First-principles data

1. SrLaAuSi3 (Fmmm), 197Au nuclear gamma resonance (NGR) spectrum: r²SCAN quadrupole splitting (Au) 2.12 mm/s, field gradient Vzz (Au) 20.0 ×10²¹ V/m², field gradient's asymmetry (Au) 0.13
2. Ca2Au2In (P4/mbm), 197Au nuclear gamma resonance (NGR) spectrum: r²SCAN quadrupole splitting (Au) 2.67 mm/s, field gradient Vzz (Au) 24.8 ×10²¹ V/m², field gradient's asymmetry (Au) 0.30
3. BiAuIn4Se8 (R3m), 197Au nuclear gamma resonance (NGR) spectrum: r2SCAN+rVV10 quadrupole splitting (Au) -0.84 mm/s, field gradient Vzz (Au) -7.91 ×10²¹ V/m², field gradient's asymmetry (Au) 0.00
4. BaCaIr2N2 (P-4m2), 193Ir nuclear gamma resonance (NGR) spectrum: r²SCAN quadrupole splitting (Ir) -8.42 mm/s, field gradient Vzz (Ir) -54.6 ×10²¹ V/m², field gradient's asymmetry (Ir) 0.05
5. Sc4CuAuC2 (P-6m2), 197Au nuclear gamma resonance (NGR) spectrum: r²SCAN quadrupole splitting (Au) 1.45 mm/s, field gradient Vzz (Au) 13.7 ×10²¹ V/m², field gradient's asymmetry (Au) 0.00
6. Pd2Ag5Au2 (P-1), 197Au nuclear gamma resonance (NGR) spectrum: r²SCAN quadrupole splitting (Au) 0.36 mm/s, field gradient Vzz (Au) 3.28 ×10²¹ V/m², field gradient's asymmetry (Au) 0.44
7. Sc3AuAl3Si2 (P-62m), 197Au nuclear gamma resonance (NGR) spectrum: r²SCAN quadrupole splitting (Au) -0.70 mm/s, field gradient Vzz (Au) -6.59 ×10²¹ V/m², field gradient's asymmetry (Au) 0.00
8. Rb4IrF10 (I4/m), 193Ir nuclear gamma resonance (NGR) spectrum: r²SCAN quadrupole splitting (Ir) 4.22 mm/s, field gradient Vzz (Ir) 27.4 ×10²¹ V/m², field gradient's asymmetry (Ir) 0.00
9. Rh12IrPt3 (P4/mmm), 193Ir nuclear gamma resonance (NGR) spectrum: r²SCAN quadrupole splitting (Ir) -0.30 mm/s, field gradient Vzz (Ir) -1.97 ×10²¹ V/m², field gradient's asymmetry (Ir) 0.00
10. Mg2AuInSe4 (I-42m), 197Au nuclear gamma resonance (NGR) spectrum: r2SCAN+rVV10 quadrupole splitting (Au) 0.28 mm/s, field gradient Vzz (Au) 2.68 ×10²¹ V/m², field gradient's asymmetry (Au) 0.00
11. RhIr2 (Immm), 193Ir nuclear gamma resonance (NGR) spectrum: r²SCAN quadrupole splitting (Ir) -0.33 mm/s, field gradient Vzz (Ir) -2.16 ×10²¹ V/m², field gradient's asymmetry (Ir) 0.13
12. RbAuZrTe3 (P21/m), 197Au nuclear gamma resonance (NGR) spectrum: r2SCAN+rVV10 quadrupole splitting (Au) 0.56 mm/s, field gradient Vzz (Au) 5.03 ×10²¹ V/m², field gradient's asymmetry (Au) 0.51